Within SevenNet-l3i5 (machine-learned potential), tetragonal Al₄La₂SrBaO₁₂ (space group I4/mmm) is found to have a compression modulus of 172 GPa.

the rhombohedral Al₃Pd₄Zr(10-10) surface (space group R-3m) (film thickness 5.0 Å) was studied in HSEsol, where its computed band gap equals 0.0 eV.

Within PBEsol, the In_{Co} defect in rhombohedral PtCoSr₃O₆ (space group R-3c) (1/4 substitution) is found to have a total magnetization of the cell of 8 Bohr magnetons and a largest on-site spin moment of 2.332 Bohr magnetons.

The Sn_{Sb} defect (next to 4 Ga and 2 Sb) in orthorhombic Ga₃In₂Sb₅ (space group F222) (1/15 substitution) was studied in r2SCAN, where its ΔE_sub equals 0.1 eV.

Within EV93, a neutral Cu-on-Al antisite (next to 6 Al and 6 Cu) in NiCu2Al2 (space group R3m) (35-atom cell) is found to have a density of states within about 0.4 eV of the Fermi energy of 0.483 states/eV per atom.

A slab cut parallel to the (10-10) plane of Nb₆CN₂ (ca. 9 Å thick, in the ordered crystal's own setting) was studied in optB88-vdW, where its density of states within about 0.2 eV of the Fermi energy equals 0.725 states/eV per atom.

Within r2SCAN+SOC, the (100) surface of LaAu2Ag2 (space group I4/mmm) (4.0 Å film) is found to have a WF of 4.0 eV.

the tetragonal InCuAg₂S₄(100) surface (space group I-4) (film thickness 11.2 Å) was studied in r2SCAN, where its E_surf equals 0.4 J m-2.

Within r2SCAN+SOC, the cubic AlLa₂Mg(110) surface (space group Fm-3m) (film thickness 8.1 Å) is found to have a WF of 3.3 eV.

Within HISS, a slab cut parallel to the (11-20) plane of Ti₃MgO₆ (about 8 Å thick, orientation given in the ordered crystal's axes, with nitrogen in place of the outermost oxygen) is found to have an EA of 4.7 eV.

Within MACE-MPA-0 (machine-learned potential), Sc8AsP3Sb4 (space group I4/mmm) is found to have a polycrystalline transverse sound velocity of 3.184 km/s and a Debye temperature from elastic wave velocities of 372.0 K.

Within PBEsol, the P_{Sb} defect in a sheet of BiSbSeTe₂ (1/7 substitution) (remark: doubtful) is found to have an ionization energy of 5.1 eV.

orthorhombic HgCd₂S₂Se (space group Imm2) was studied in PBEsol, where its computed Eg (direct) equals 0.194 eV.

monoclinic HAlSeO₅ (space group C2/c) was studied in PBEsol, where its E_f equals -1.5 eV atom⁻¹.

Within PBEsol, Sc4Rh2Ga (space group R-3m) is found to have a lowest zone-centre optic mode frequency (negative when imaginary) of 91.50 1/cm.

Within r2SCAN, the Hf_{Y} defect (next to 2 C and 1 N) in rhombohedral Y₈C₃N (space group R-3m) (doped with 12.5% hafnium) is found to have a density of states within about 0.4 eV of the Fermi energy of 0.716 states/eV per atom.

Within HSEsol, a slab cut parallel to the (101) plane of Al₄Rh₅Zr (ca. 9 Å thick, in the ordered crystal's own setting) is found to have a WF of 3.7 eV.

the rhombohedral Ni₂PdCo₂(10-11) surface (space group R-3m) (film thickness 8.8 Å) was studied in r2SCAN, where its E_surf equals 2.1 J m-2.

The (010) surface of BaI4 (space group P-1) (15.7 Å film) was studied in HSE06, where its EA equals 4.1 eV.

Within HSE06, the V_{Ta}× defect (site 1 of 2) in tetragonal Ta₃ZrC₄ (space group I4/mmm) (40-atom simulation cell) is found to have a density of states within about 0.4 eV of the Fermi energy of 0.206 states/eV per atom.

The V_{Mg}× defect (site 2 of 2) in tetragonal Rh₄FeMg₂Ge (space group P4/mmm) (32-atom cell, μi = μi(pure element)) was studied in r2SCAN+rVV10, where its defect formation energy equals 2.7 eV.

Within PBEsol+DMFT, the dhcp FeH(11-20) surface (space group P6₃/mmc) (film thickness 5.2 Å) is found to have a largest local d moment surviving at long times in the paramagnet of 2.477 Bohr magnetons and a highest instantaneous on-site magnetic moment of the d electrons of 2.690 Bohr magnetons.

The V_{Nb}× defect (site 5 of 6) in triclinic Sn₃Ga₃Nb₁₀ (space group P1) (32-atom simulation cell) was studied in r2SCAN, where its density of states within about 0.4 eV of the Fermi energy equals 0.586 states/eV per atom.

Within HSE06, the (010) surface of Nb8Fe (space group Fmmm) (4.8 Å film) (remark: doubtful: it includes the strain energy of another functional's geometry) is found to have an E_surf of 2.5 J m-2.